DFT results

We ran optB88-vdW//rev-vdW-DF2 on the CH2CCH2 adsorbate on the Al/Ir-terminated IrAl(110) facet (remark: the same calculation in rev-vdW-DF2 missed its lab check on binding energies) and found that its ΔG of adsorption at 200 °C and a pressure of 10 Pa, harmonic adsorbate model is -0.36 eV, its ΔG of adsorption at 300 °C and a pressure of 10 Pa, harmonic adsorbate model is -0.09 eV and its ΔG of adsorption at 400 °C and a pressure of 10 Pa, harmonic adsorbate model is 0.18 eV. When the reaction H(g) + H* → H2(g) (abstraction by a radical) at a surface Si atom on H-covered Si(001)-2×1, with one C atom just under the site (2.36 nm² cell) is calculated with RPBE//r²SCAN+rVV10 (remark: r2SCAN+rVV10 missed its lab check on barriers; no saddle was found), the energetic span of the reaction path, desorption included (largest rise from any state to a later one) is 0.09 eV.